Computed values

Calculations on the gas-phase dissociation CFClI2⁻ → CFI2⁻ + Cl with ωB97M-V//ωB97X-D3(BJ) (remark: not checked against measurements) yield a ΔE of dissociation at 0 K of 2.40 eV.

With ωB97M-V//ωB97X-D3(BJ), we obtain for the gas-phase dissociation ZnEt2(NHMe2)⁻ (in loosely held pieces) → ZnEt(NHMe2)⁻ (as loosely held pieces) + C2H5 (remark: not checked against measurements; the ion is at best metastable; a dipole-bound anion wouldn't show in this basis) a ΔE of dissociation at 0 K of 1.53 eV.

With ωB97M-V//ωB97X-D3(BJ), we obtain for cleavage of free RuHF2⁺ into RuHF and F with the charge retained on the F fragment (remark: not checked against measurements; a ground state's spin is unsure) a ΔE of dissociation at 0 K of 11.65 eV.

Calculations on the gas-phase dissociation ZnMe(OPh)⁺ → ZnMe + OPh⁺ with ωB97M-V//ωB97X-D3(BJ) (remark: not checked against measurements) yield a ΔE of dissociation at 0 K of 4.18 eV.

Calculations on the gas-phase dissociation BEtCl2⁺ → BEtCl⁺ + Cl with ωB97M-V//ωB97X-D3(BJ) (remark: not checked against measurements) yield a ΔE of dissociation at 0 K of 1.42 eV.

Calculations on the gas-phase dissociation Nb(NtBu)Br⁺ → NbBr⁺ + NtBu with ωB97M-V//ωB97X-D3(BJ) (remark: not checked against measurements) yield a ΔE of dissociation at 0 K of 5.64 eV.

Calculations on the gas-phase dissociation AsClBr2⁻ → AsClBr + Br⁻ with ωB97M-V//ωB97X-D3(BJ) (remark: not checked against measurements) yield a ΔE of dissociation at 0 K of 1.21 eV.

With ωB97M-V//ωB97X-D3(BJ), we obtain for the gas-phase dissociation RuH2(PF3)3⁻ → RuH2(PF3)2⁻ + PF3 (remark: not checked against measurements) a ΔE of dissociation at 0 K of 1.96 eV.

Calculations on the gas-phase dissociation Ru(CO)3(thf)⁺ → Ru(CO)3⁺ + THF (thf: tetrahydrofuran) with ωB97M-V//ωB97X-D3(BJ) (remark: not checked against measurements; far from the other functionals) yield a ΔE of dissociation at 0 K of 2.06 eV.

With ωB97M-V//ωB97X-D3(BJ), we obtain for NH⁺ formation from gaseous NHBr⁺ by neutral loss of Br (remark: not checked against measurements; a ground state's spin is unsure) a ΔE of dissociation at 0 K of 5.37 eV.

Calculations on COS⁻(g) → CS⁻(g) + O(g) with ωB97M-V//ωB97X-D3(BJ) (remark: not checked against measurements; the ion is at best metastable) yield a ΔE of dissociation at 0 K of 6.88 eV.

With ωB97M-V//ωB97X-D3(BJ), we obtain for ZnCl⁺ formation from gaseous ZnHCl⁺ by neutral loss of H (remark: not checked against measurements) a ΔE of dissociation at 0 K of 0.99 eV.